Computed values

formula & space group & theory & result \\
\hline
LaCuMgFeO6 & Pc, monoclinic & r2SCAN+U & hydrostatic pressure coefficient of the energy gap -51.6 meV/GPa; theoretical volume deformation potential of the band gap a_V 5.75 eV; theoretical volume deformation potential of the minimum direct band gap 5.75 eV; relative change in magnetic moment per unit volumetric strain, (dM/M)/(dV/V) -0.20; bulk modulus (K) 111 GPa \\
Rb2HfBr5F & I4mm, tetragonal & r2SCAN+rVV10 shifted to the HSE06 gap & lowest photon energy with direct absorption coefficient α_dir ≥ 1 μm⁻¹ 4.56 eV; theoretical excess of the optical onset over the energy gap 0.31 eV; lowest photon energy with direct absorption coefficient α_dir ≥ 10 μm⁻¹ 4.87 eV; direct absorption coefficient at 589 nm 0.00 per μm; theoretical maximum power conversion efficiency of a 0.5 μm thick solar cell from direct absorption 0.0 % \\
C22H40N10O8 & P-1 & r2SCAN+rVV10 & distance between the nearest hydrogen and oxygen atoms 0.97 Å; distance between the nearest hydrogen and nitrogen atoms 1.01 Å; distance between the nearest carbon and hydrogen atoms 1.08 Å; distance between the nearest carbon and oxygen atoms 1.26 Å; distance between the nearest carbon and nitrogen atoms 1.33 Å; first-neighbor distance r(C–C) 1.39 Å \\
CaMoO3 & C2/c, monoclinic & r2SCAN+U & theoretical E_gap 1.11 eV \\